Calculated properties

Task: estimate the DFT-r2SCAN result for Al2(HPO3)3·4H2O in P21.
Answer: elastic tensor component C46 6.1 GPa

Task: estimate the DFT-r2SCAN result for YMg11Pt in C2/m.
Answer: ε1 at 633 nm -15 and imaginary part of the dielectric function at 633 nm 19

Task: estimate the r2SCAN shifted to the HSE06 gap result for La3Re2O9 in P-1.
Answer: long-wavelength index of refraction 2.48, optical permittivity ε_opt 6.17, real refractive index (589 nm) 2.60, zero-frequency electronic birefringence Δn(0) 0.209, 589 nm birefringence 0.593 and direct optical absorption onset E_onset at 1 μm⁻¹ 1.31 eV

Q: What does DFT-r2SCAN give for Ni19Si12 in C2?
A: The closest Ni–Si contact distance is 2.25 Å.

Q: What does DFT-r2SCAN give for IrZn2Ga in P63/mmc?
A: The number of electrons in occupied 5d states per Ir atom is 8.4, the mean energy of the filled iridium 5d states measured from the Fermi level is -2.90 eV, the number of electrons in occupied 3d states per Zn atom is 10, the mean energy of the filled zinc 3d states measured from the Fermi level is -7.32 eV, the number of electrons in occupied 4s states per Ga atom is 1.4 and the mean energy of the filled gallium 4s states measured from the Fermi level is -7.11 eV.

Task: estimate the DFT-r2SCAN result for Rb3RhF6 in C2/m.
Answer: number of electrons in occupied 4p states per Rb atom 6.0, occupied Rb 4p band center relative to the valence band maximum -9.80 eV, number of electrons in occupied 4d states per Rh atom 7.1, occupied Rh 4d band center relative to the valence band maximum -1.74 eV, number of electrons in occupied 2p states per F atom 5.7 and occupied F 2p band center relative to the valence band maximum -3.98 eV

Q: What does DFT-r2SCAN give for calcium aluminum silicon nitride in P21?
A: The K/G is 1.80, the longitudinal wave velocity is 9.88 km/s, the shear wave velocity is 5.58 km/s, the average sound speed v_avg is 6.21 km/s, the Debye temperature is 814 K and the lower limit of lattice thermal conductivity is 2.3 W/m-K.

Task: estimate the DFT-r2SCAN result for NaEuP3O9 in P-1.
Answer: me* at 14° from a 0.48 m_0, effective mass of electrons at an angle of 21° to [1−1−1] 0.51 m_0 and effective electron mass at 20° to the b* axis 0.57 m_0

Q: What does GW (G0W0 from r2SCAN) give for fluorite-type SrCl2 in Fm-3m?
A: The theoretical lowest direct bandgap is 8.49 eV, the quasiparticle renormalization factor Z at the VBM is 0.81, the QP weight at the CBM is 0.87, the theoretical band gap in the presence of spin-orbit coupling is 8.11 eV and the theoretical lowest direct bandgap including spin-orbit interaction is 8.45 eV.
In the lab, it shows a band gap of 7.5 eV.

Task: estimate the DFT-HSE06 result for Mn2FeReO6 in P21/c.
Answer: theoretical lowest direct bandgap 0.96 eV

Task: estimate the r2SCAN+U result for HoCrTeO6 in P-31c.
Answer: number of electrons in occupied 5p states per Te atom 1.2, occupied Te 5p band center relative to the valence band maximum -6.17 eV, number of electrons in occupied 2p states per O atom 5.0 and occupied O 2p band center relative to the valence band maximum -3.26 eV

Task: estimate the DFT-r2SCAN result for Cr2Pt9In in P4/mmm.
Answer: DOS at EF 0.92 per eV per atom

Task: estimate the r2SCAN+rVV10 result for C3H10N2TeZn in Pbcm.
Answer: abs(CQ) for Zn 6.83 MHz, highest-frequency Zn NQR line 1.98 MHz, Te-site Vzz -17.6 ×10²¹ V/m² and η of the EFG at Te 0.71

Task: estimate the DFT-r2SCAN result for Sc3Ag in Immm.
Answer: enthalpy of formation -0.10 eV atom⁻¹

Q: What does DFT-r2SCAN give for Sr2NiCu6Zn in C2/m?
A: The theoretical energy band gap is 0.00 eV.

Task: estimate the DFT-r2SCAN result for Mg3RhGa2 in Immm.
Answer: reflectance dip wavelength 440 nm and reflectivity at the dip wavelength 48 %